r²SCAN molecular dynamics predicts that a knocked-on molybdenum atom in MoS<sub>2</sub> (2H polytype, 6-fold S-coordinated, 150-atom supercell at 0 K, r2SCAN+rVV10 lattice constants, recoil along [0.69 0.31 -1 -0.51], 31° from the nearest bond direction, impact parameter 1.2 Å to the S atom 2.1 Å ahead) (remark: not checked against measurements) has a minimum recoil energy to leave any persistent lattice defect of 21.6 eV and a displacement threshold energy E<sub>d</sub> for creating a Frenkel pair of any atom of 23.7 eV. r²SCAN molecular dynamics predicts that a knocked-on phosphorus atom in InP (F-43m) (T = 0 K, N = 144 atoms, CN = 4 (In), PKA direction [-0.08 -1 -0.75], 33° off the PKA→In bond vector, impact parameter b = 0.7 Å to P 4.1 Å ahead) (remark: not checked against measurements) has a minimum recoil energy to leave any persistent lattice defect of 15.0 eV.